At the DFT (r2SCAN) level, Pd$_{2}$Si (#194) (at 20 GPa) shows a density of states N(E) averaged over approximately E$_{F}$ ± 0.2 eV of 0.373 states/eV per atom.
According to LDA+SOC, Ta (#229) has a density of states N(E) averaged over approximately E$_{F}$ ± 0.2 eV of 1.431 states/eV per atom and an average Fermi velocity of 5.729 10⁵ m/s.
According to HSE06+D3(BJ), TiTe3 (P21/m) (+3% uniaxial strain along [100]) has a density of states N(E) averaged over approximately E$_{F}$ ± 0.2 eV of 0.234 states/eV per atom.
At the DFT (r2SCAN) level, Ta2Nb7 (C2/m) (at 2 GPa) shows a density of states N(E) averaged over approximately E$_{F}$ ± 0.2 eV of 1.363 states/eV per atom.
According to hybrid DFT (HSE06), ordered Ge$_{0.75}$Sn$_{0.25}$C (#6) has a density of states N(E) averaged over approximately E$_{F}$ ± 0.2 eV of 0.152 states/eV per atom.
At the hybrid DFT (HSE06) level, Hf5RhRu4 (P4/mmm) (+2% biaxial strain in the (001) plane) (remark: doubtful) shows a density of states N(E) averaged over approximately E$_{F}$ ± 0.2 eV of 0.203 states/eV per atom.
According to MS-B86bl, La$_{2}$Ni$_{3}$MnGe$_{4}$ (#115) has a density of states N(E) averaged over approximately E$_{F}$ ± 0.2 eV of 0.586 states/eV per atom and a largest atomic spin magnetic moment of 3.656 μB.
At the vdW-DF3-opt2 level, AlPt$_{2}$Cu$_{5}$ (#12) shows a density of states N(E) averaged over approximately E$_{F}$ ± 0.2 eV of 0.320 states/eV per atom.
According to DFT (r2SCAN), Ag$_{6}$CdGe (#123) has a density of states N(E) averaged over approximately E$_{F}$ ± 0.2 eV of 0.282 states/eV per atom.
According to DFT (r2SCAN), LaRhGa$_{4}$Si$_{2}$ (#123) (on the lattice of LaRhAl4Si2) has a density of states N(E) averaged over approximately E$_{F}$ ± 0.2 eV of 0.287 states/eV per atom, an isotropic shear modulus μ (Hill approximation) of 33.85 GPa, a Young's modulus (Voigt–Reuss–Hill average) of 91.50 GPa, a C$_{11}$ of 144.8 GPa, a C$_{12}$ of 89.02 GPa and a C$_{13}$ of 78.22 GPa.
At the DFT (PBEsol) level, TiW$_{4}$ (#87) shows a density of states N(E) averaged over approximately E$_{F}$ ± 0.2 eV of 0.549 states/eV per atom, an isotropic shear modulus μ (Hill approximation) of 117.3 GPa, a Young's modulus (Voigt–Reuss–Hill average) of 307.8 GPa, a C$_{11}$ of 428.5 GPa, a C$_{12}$ of 208.2 GPa and a C$_{13}$ of 178.4 GPa.
According to DFT (PBEsol), Y5NiTe4 (I4/m) has a density of states N(E) averaged over approximately E$_{F}$ ± 0.2 eV of 0.745 states/eV per atom, an isotropic shear modulus μ (Hill approximation) of 32.71 GPa, a Young's modulus (Voigt–Reuss–Hill average) of 83.68 GPa, a C$_{11}$ of 119.2 GPa, a C$_{12}$ of 41.38 GPa and a C$_{13}$ of 21.98 GPa.
At the DFT (r2SCAN) level, ordered Ta$_{0.5}$Nb$_{0.5}$Mo (#47) (-3% biaxial strain in the (010) plane, other dimensions held) shows a density of states N(E) averaged over approximately E$_{F}$ ± 0.2 eV of 0.592 states/eV per atom, an average Fermi velocity of 7.579 10⁵ m/s, a ΔE vs. the undeformed cell of 48.92 meV per atom and an average in-plane stress (tensile positive) of -17.02 GPa.
According to DFT (r2SCAN), CoAg$_{4}$Cu$_{3}$ (#156) (+1.5% biaxial strain in the (10-10) plane) has a density of states N(E) averaged over approximately E$_{F}$ ± 0.2 eV of 0.380 states/eV per atom, a spin polarisation of the electronic states near the Fermi level of -27.75 %, a largest atomic spin magnetic moment of 2.072 μB, a ΔE vs. the undeformed cell of 2.527 meV per atom and an average in-plane stress (tensile positive) of 2.253 GPa.
At the optB86b-vdW level, GeSi6C (Amm2) (-0.75% uniaxial strain along [001]) shows a density of states N(E) averaged over approximately E$_{F}$ ± 0.2 eV of 0.095 states/eV per atom.
According to DFT (r2SCAN), InGa$_{3}$BBi$_{5}$ (#160) (on the lattice of InGa3BSb5) has a density of states N(E) averaged over approximately E$_{F}$ ± 0.2 eV of 0.090 states/eV per atom.
At the vdW-DF2 level, Ir$_{2}$PtNi (#119) (remark: doubtful: the average over energy may be far from the value at the Fermi level itself, and can even change the other way) shows a density of states N(E) averaged over approximately E$_{F}$ ± 0.2 eV of 1.192 states/eV per atom.
According to DFT (r2SCAN), Sc$_{4}$PSeS$_{2}$ (#10) (+2% biaxial strain in the (100) plane) has a density of states N(E) averaged over approximately E$_{F}$ ± 0.2 eV of 0.448 states/eV per atom, a ΔE vs. the undeformed cell of 7.391 meV per atom and an average in-plane stress (tensile positive) of 3.229 GPa.
According to DFT-LDA, YFeO$_{3}$ (#167) has a density of states N(E) averaged over approximately E$_{F}$ ± 0.2 eV of 0.735 states/eV per atom, a spin polarisation of the electronic states near the Fermi level of -58.15 % and a largest atomic spin magnetic moment of 2.819 μB.
According to r2SCAN+D3(BJ), TiSe$_{2}$ (#194) has a density of states N(E) averaged over approximately E$_{F}$ ± 0.2 eV of 0.281 states/eV per atom.
According to DFT (PBEsol), In2Sn5 (R-3m) (remark: doubtful) has a density of states N(E) averaged over approximately E$_{F}$ ± 0.2 eV of 0.457 states/eV per atom.
At the DFT (r2SCAN) level, RuAu$_{3}$Al$_{4}$ (#123) shows a density of states N(E) averaged over approximately E$_{F}$ ± 0.2 eV of 0.385 states/eV per atom.
At the hybrid DFT (HSE06) level, TiNbSn2As2 (P4mm) shows a density of states N(E) averaged over approximately E$_{F}$ ± 0.2 eV of 0.202 states/eV per atom.
According to rev-vdW-DF2, ScSe (#194) (on the lattice of ScTe) has a density of states N(E) averaged over approximately E$_{F}$ ± 0.2 eV of 0.983 states/eV per atom.
At the DFT (r2SCAN) level, NbPt$_{3}$ (#59) (+1% biaxial strain in the (001) plane, other dimensions held) shows a density of states N(E) averaged over approximately E$_{F}$ ± 0.2 eV of 0.565 states/eV per atom, a ΔE vs. the undeformed cell of 5.743 meV per atom and an average in-plane stress (tensile positive) of 5.833 GPa.
At the DFT (PBEsol) level, MgCuSTe (#123) shows a density of states N(E) averaged over approximately E$_{F}$ ± 0.2 eV of 0.429 states/eV per atom and an average Fermi velocity of 4.985 10⁵ m/s.
According to SG4, MAX-phase Ta$_{2}$GaC (at 4 GPa) has a density of states N(E) averaged over approximately E$_{F}$ ± 0.2 eV of 0.362 states/eV per atom.
According to DFT-LDA, V$_{2}$FeNi$_{3}$ (#123) has a density of states N(E) averaged over approximately E$_{F}$ ± 0.2 eV of 0.873 states/eV per atom, a spin polarisation of the electronic states near the Fermi level of 1.99 %, a largest atomic spin magnetic moment of 2.251 μB, a magnetocrystalline anisotropy energy E$_{MCA}$ (positive favors an easy axis) of 0.027 meV per atom, a uniaxial magnetocrystalline anisotropy constant K$_{u}$ (positive for easy axis) of 0.396 MJ/m³ and an atomic orbital magnetic moment (most magnetic element) of 0.040 μB.
According to hybrid DFT (HSE06), TiWCSi (#160) (+2.4% biaxial strain in the (0001) plane, other dimensions held) has a density of states N(E) averaged over approximately E$_{F}$ ± 0.2 eV of 0.495 states/eV per atom and an average Fermi velocity of 4.530 10⁵ m/s.
According to DFT (r2SCAN), TaWMo$_{4}$CoIr (#25) has a density of states N(E) averaged over approximately E$_{F}$ ± 0.2 eV of 0.974 states/eV per atom, a spin polarisation of the electronic states near the Fermi level of -2.66 % and a largest atomic spin magnetic moment of 1.762 μB.
At the DFT (PBEsol) level, TiVSi (P4/nmm) (on the lattice of HfVSi) shows a density of states N(E) averaged over approximately E$_{F}$ ± 0.2 eV of 0.630 states/eV per atom, a C$_{11}$ of 126.8 GPa, a C$_{12}$ of 141.1 GPa, a C$_{13}$ of 49.93 GPa, a C$_{33}$ of 257.9 GPa and a C$_{44}$ of 80.63 GPa.
At the DFT (PBEsol) level, CoSn$_{2}$ (#140) (+1.6% biaxial strain in the (100) plane) shows a density of states N(E) averaged over approximately E$_{F}$ ± 0.2 eV of 0.525 states/eV per atom, a ΔE vs. the undeformed cell of 6.853 meV per atom and an average in-plane stress (tensile positive) of 3.690 GPa.